| Crystal | Symmetry | System | Functional | Remark | Result |
|---|---|---|---|---|---|
| magnesium orthotellurate | R-3 | (11-20) slab | HSE06, as a correction to r²SCAN+rVV10 | about 0.6 eV more on a face of like energy | ionisation energy by HSE06 6.89 eV; electron affinity by HSE06 1.66 eV |
| CsLa2CuSe4 | Cmcm | (130) surface | HSE06, as a correction to r²SCAN+rVV10 | - | ionisation energy by HSE06 4.67 eV; electron affinity by HSE06 at the most stable face 2.87 eV |
| LuYO3 | Pnma | (100) slab | HSE06, as a correction to r²SCAN+rVV10 | about 0.4 eV more on a face of like energy | ionisation energy by HSE06 6.47 eV; electron affinity by HSE06 at the most stable face 0.30 eV |
| BaCdOTe | P63mc | (10-10) slab | HSE06, as a correction to r²SCAN+rVV10 | - | ionisation energy by HSE06 4.95 eV; electron affinity by HSE06 2.30 eV |
| SrCa3Hf4O12 | Pm | (010) surface | HSE06, as a correction to r²SCAN+rVV10 | from the mean of two faces 1.8 eV apart | ionisation energy by HSE06 6.11 eV; electron affinity by HSE06 at the most stable face 0.02 eV |
| magnesium zirconate | R-3 | (11-20) slab | HSE06, as a correction to r²SCAN+rVV10 | - | ionisation energy by HSE06 8.39 eV; electron affinity by HSE06 2.19 eV |
| Hg2TeCl3 | P21/c | (10-2) surface | HSE06, as a correction to r²SCAN+rVV10 | - | ionisation energy by HSE06 7.47 eV; electron affinity by HSE06 4.45 eV |
| HgCd2Se2S | Cmc21 | (110) slab | HSE06, as a correction to r²SCAN+rVV10 | - | ionisation energy by HSE06 6.12 eV; electron affinity by HSE06 at the most stable face 4.93 eV |
| GdV3O9 | P21/m | (021) slab | HSE06, as a correction to r²SCAN+rVV10 | the crystal distorts in a learned potential | ionisation energy by HSE06 8.29 eV; electron affinity by HSE06 at the most stable face 6.29 eV |
| CuCdGaS3 | Cm | (010) surface | HSE06, as a correction to r²SCAN+rVV10 | - | ionisation energy by HSE06 5.63 eV; electron affinity by HSE06 4.17 eV |
| pyrite-type ruthenium diselenide | - | (100) slab | HSE06, as a correction to r²SCAN+rVV10 | - | ionisation energy by HSE06 5.84 eV; electron affinity by HSE06 4.61 eV |
| rubidium cadmium bromide | Pnma | (101) slab | HSE06, as a correction to r²SCAN | - | ionisation energy by HSE06 7.29 eV; electron affinity by HSE06 3.22 eV |